DFT results

| Formula | Symmetry | System | Theory | Remark | Result | measured |
|---|---|---|---|---|---|---|
| AlInN2 | P3m1 | - | HSE06 hybrid DFT | - | computed energy gap 2.09 eV | Al0.5In0.5N (alloy, wurtzite, P63mc): optical gap = 2.56 eV (film, sputtered on sapphire, degenerate n-type 10^20-10^21 cm-3, Burstein-Moss shifted) |
| AlAg | Pmmn | - | MACE-MPA-0 (machine-learned potential) | without LO-TO splitting | highest-frequency Γ mode without LO–TO splitting 255 1/cm | - |
| Sc2YN3 | I4/mmm | - | DFT (PBEsol) | - | bulk modulus 191 GPa | - |
| Nb2SeTe3 | - | isolated sheet, +0.8% uniaxial strain along a shortest lattice vector | DFT (PBEsol) | - | in-plane transverse strain -0.195 % | - |
| Be3Cd3S5Se | P3m1 | - | r2SCAN meta-GGA | doubtful: it includes the strain energy of another functional's geometry | formation energy from the elements -0.84 eV atom⁻¹ | - |
| ZnCoK2F6 | P4/mmm | - | r2SCAN meta-GGA | - | largest single-site spin moment (m_max) 2.720 μ_B | - |
| Si2GeO6 | C222 | +1% uniaxial strain along [100] | PBEsol+D3 | doubtful | directionally averaged hole effective mass (harmonic mean) 2.671 m₀ | - |
| Mg6PAs3 | R-3m | - | HSE06 hybrid DFT | - | computed min. direct gap 1.460 eV | - |